Computed values

## Ru$_{2}$YbP$_{2}$ (I4/mmm, #139)
PBEsol results
electronic DOS in a window of about ±0.4 eV centered on the Fermi energy: 1.967 states/eV per atom

## SnTe$_{2}$ (110) surface (Pa$\bar{3}$, #205), 10.6 Å film
PBEsol results
CBM depth below vacuum: 3.8 eV

## Al$_{2}$InNAs$_{2}$ (Cm, #8), Si replacing N (SiN), 1 in 6
r2SCAN results
electronic DOS in a window of about ±0.4 eV centered on the Fermi energy: 0.140 states/eV per atom

## AgHf$_{6}$Sb$_{2}$, (10-10) film, about 13 Å thick (on the ordered crystal's own axes), with Ti for the outermost Hf
PBEsol results
spin polarisation near the Fermi level: 11.67 %

## Pt$_{3}$Se$_{4}$Te$_{2}$, Bi replacing Pt (BiPt) (next to 3 Se and 3 Te) in a sheet, 1 in 9
MS2 results
total magnetization of the cell: 0.999 Bohr magnetons
maximum local spin moment: 0.097 Bohr magnetons

## ordered ZnS$_{0.5}$Te$_{0.5}$ (R3m, #160)
mBJ results
computed widest DOS gap near the Fermi level E$_{F}$: 1.634 eV
computed HOMO-LUMO gap: 1.634 eV
expt.: ZnS0.5Te0.5 (alloy): band gap 2.36 eV

## Ga$_{2}$Ca$_{2}$O$_{5}$ (Ima2, #46), Cd replacing Ga (CdGa) (4-fold site), 25% Cd
r2SCAN results
lattice constant a: 15.09 Å
b lattice parameter: 5.609 Å
c-axis lattice parameter: 5.330 Å
mean distance between the dopant and its 4 nearest neighbours: 2.151 Å
relative change in volume per atom: 3.759 %

## GaAl$_{3}$La$_{3}$ (Imm2, #44)
PBEsol results
compression modulus: 51 GPa

## CsTlCu2Cl4 (I222)
LDA results
computed minimum direct energy gap: 2.997 eV

## TaRhP (Pnma), (010) surface, 3.7 Å film
r2SCAN results
avg. NN distance r$_{NN}$: 2.455 Å
distance between the top and bottom atomic planes of the slab: 2.465 Å
shortest interatomic contact: 2.435 Å

## InLiRb$_{2}$F$_{6}$ (Fm$\bar{3}$m, #225), neutral In monovacancy (VIn), 40-atom cell
optB88-vdW results
total magnetization of the cell: 3 Bohr magnetons
maximum local spin moment: 0.373 Bohr magnetons

## Sn3TeSe3 (P21/m)
optB86b-vdW results
remark: doubtful: it includes the strain energy of another functional's geometry
heat of formation: -0.3 eV atom⁻¹

## PNO (Cc, #9), F replacing O (FO), 1 in 12
EV93 results
total magnetization of the cell: 1.002 Bohr magnetons
maximum local spin moment: 0.295 Bohr magnetons

## GaGd$_{3}$O (C222, #21), Al replacing Ga (AlGa), 1 in 6
PBEsol results
electronic DOS in a window of about ±0.4 eV centered on the Fermi energy: 1.114 states/eV per atom
total magnetization of the cell: 0.026 Bohr magnetons
maximum local spin moment: 6.911 Bohr magnetons

## Li2CN2 (I4/mmm), (100) surface, 3.7 Å film
PBEsol results
γ$_{surf}$: 0.4 J m⁻²

## AlAuS$_{2}$ (001) surface (C2/c, #15), 11.7 Å film
mTASK results
VBM depth below vacuum: 5.7 eV